formula & space group & case & theory & remark & result \\
\hline
PbZrO2Se & P4mm & +2% biaxial strain in the (100) plane, other dimensions held & PBE0@PBE & - & calculated smallest direct gap 3.826 eV \\
Bi$_3$SbSe$_2$Te$_4$ & - & ultrathin sheet, isotropic in-plane strain of +0.75% & DFT-PBEsol & doubtful & ionization potential 5.73 eV \\